Calculations on Zr₂Ru₆C (#225) (constrained to the Ti₂Ru₆C lattice) with AM05 yield a density of states within about 0.2 eV of the Fermi energy of 0.829 states/eV per atom.